DFT results

DD-PBE0 on HSE06 geometries predicts that O on As's site next to Se on As's site in zinc-blende GaAs [F-43m] (charge +1, spin 1/2, about Cs symmetry, nucleus: As with 4 Ga at 2.44 to 2.46 Å, 2.46 Å from the atom with the most spin, mean of 2 alike) (remark: this charge is never the stable one) has a ⁷⁵As nuclear quadrupole coupling constant of 29.0 MHz and a local spin population from Voronoi analysis of 0.082 electrons.